| Formula | Space group | System | Functional | Result |
|---|---|---|---|---|
| TiW | Cmmm, #65 | +1.2% uniaxial strain along [001] | PBE | mean density of states in a window of roughly ±0.2 eV centred on E<sub>F</sub> 1.427 states/eV per atom; Fermi velocity averaged over the Fermi surface 3.921 10⁵ m/s; strain-induced change in total energy 1.195 meV/atom; uniaxial stress (tension positive) 2.218 GPa |
| strontium subnitride | R-3m, #166 | +2.4% uniaxial strain along [0001] | LDA (VWN) | mean density of states in a window of roughly ±0.2 eV centred on E<sub>F</sub> 0.311 states/eV per atom; Fermi velocity averaged over the Fermi surface 4.786 10⁵ m/s |